When N on O's site next to N on O's site in wurtzite ZnO (P63mc) (charge +1, spin 1/2, about C1 symmetry, nucleus: Zn with 3 O at 1.92 to 1.93 Å and 1 N at 2.11 Å, 2.82 Å from the atom with the most spin) is calculated with DFT-HSE06 (remark: this charge is never the stable one; the isotropic part lacks core polarization), the ⁶⁷Zn HFC tensor eigenvalue of least magnitude is 22.7 MHz, the ⁶⁷Zn HFC tensor eigenvalue of intermediate magnitude is 23.1 MHz and the ⁶⁷Zn A-tensor principal value (largest by magnitude) is 32.2 MHz.
When S_O in InGaZnO4 (IGZO) (P2/m, no. 10) (Ga and Zn ordered in rows, charge +1, spin 1/2, on the O site with 2 Ga and 2 Zn at a mean 2.03 Å, about Cs symmetry, nucleus: Zn with 4 O at 1.91 to 2.02 Å and 1 S at 2.46 Å, 2.46 Å from the atom with the most spin) is calculated with DFT-HSE06 (remark: this charge is never the stable one; the isotropic part lacks core polarization), the ⁶⁷Zn HFC tensor eigenvalue of least magnitude is -21.3 MHz, the ⁶⁷Zn HFC tensor eigenvalue of intermediate magnitude is -37.5 MHz and the ⁶⁷Zn A-tensor principal value (largest by magnitude) is -39.0 MHz.